First-principles data

1. Al2B3N4P (space group Imm2): DFT (LDA) average electron effective mass 0.51 mₑ